crystal & symmetry & system & method & remark & substitution energy [eV] \\
\hline
strontium silver copper silicide (SrAgCuSi₂) & I4̄m2 & Pt_Ag, 1 out of 5 & DFT-LDA & doubtful: it includes the strain energy of another functional's geometry & -1.6 \\
BiSbTe & Pnma & Si_Sb, 1 out of 8 & optPBE-vdW & - & 1.1 \\
La-Rh compound La₇Rh₃ & P6₃mc & Ni_Rh, 1 out of 12 & r2SCAN+rVV10 & doubtful: it includes the strain energy of another functional's geometry & 1.1 \\
ilmenite-type LiNbO₃ & - & In_Nb, 1 out of 8 & r²SCAN & - & 9.3 \\
Ti-Mo-Pd compound Ti₂MoPd & P4/mmm & Mn_Mo, 1 out of 8 & HSE & - & 1.3 \\
MgO₇Si₂Sn & C2 & Al_Si, 1 out of 6 & GGA-PBEsol & - & 2.4 \\
SbTeI & C2/m & S substituting for Te, 1 in 12 & HSE06+D3(BJ) & doubtful: it includes the strain energy of another functional's geometry & -0.3 \\
TiAl3-type Ga₃Hf & - & Sn_Ga (site 2 of 2), 1 out of 27 & r²SCAN & - & 0.4 \\
Hf-Pd-Al compound HfPd₆Al & P4/mmm & Zn_Pd (next to 4 Hf and 8 Pd), 1 out of 24 & HSE & doubtful & 0.0 \\
Ag₃NO₃Se & R3c & Sb_Se, 1 out of 4 & GGA-PBEsol & doubtful & -0.7 \\
titanium telluride (Ti₃Te) & P1 & Se_Te, 1 out of 8 & PET-OMAD-S (machine-learned potential) & - & -0.9 \\
AsP₂SeY₄ & P2/m & Te_Se, 1 out of 4 & HSE & - & 1.2 \\
iridium silicide (Ir₂Si) & Pnma & Co_Ir (site 1 of 2), 1 out of 16 & optB88-vdW & doubtful: it includes the strain energy of another functional's geometry & 0.1 \\
A15 Mo₃Sn & Pm3̄n & Y_Sn, 1 out of 8 & HSE & - & 2.4 \\
ScAgZn2 & Fm-3m & Lu substituting for Sc, 1 in 8 & optB88-vdW & doubtful: it includes the strain energy of another functional's geometry & 0.2 \\
ullmannite-type IrSbSe & - & Ru_Ir, 1 out of 8 & DFT-LDA & doubtful: it includes the strain energy of another functional's geometry & 0.9 \\
kesterite Cu₂Se₄SnZn & - & Ga_Sn, 1 out of 4 & HSE & doubtful: it includes the strain energy of another functional's geometry & -0.1 \\
titanium molybdenum boride (TiMoB₄) & P6/mmm & C_B, 1 out of 16 & MS-PBEl & doubtful: it includes the strain energy of another functional's geometry & 2.2 \\
zirconium titanium tin sulfide (ZrTiSnS₆) & - & Sb_S (site 1 of 2) in a sheet, 1 out of 24 & TM & doubtful: it includes the strain energy of another functional's geometry & 2.0 \\
O1-NiO2 & P-3m1 & Au substituting for Ni, 1 in 9 & vdW-DF-cx & doubtful: it includes the strain energy of another functional's geometry & 3.5 \\
famatinite Cu3SbS4 & I-42m & Ge substituting for S, 1 in 16 & MACE-MPA-0 (machine-learned potential) & - & 0.9 \\
tantalum tungsten silicide (TaWSi₄) & C2/m & Sb_Si (next to 5 Si, 4 Ta and 1 W), 1 out of 24 & rev-vdW-DF2 & doubtful: it includes the strain energy of another functional's geometry & 2.1 \\
lanthanum nickel silicide (LaNi₆Si₄) & P6̄m2 & Ga_Si (9-fold site), 1 out of 12 & MACE-MPA-0 (machine-learned potential) & - & 0.9 \\
Nb-Mo-Rh compound Nb₁₄MoRh & P4/mmm & W_Nb (site 1 of 5), 1 out of 28 & r²SCAN & - & 0.0 \\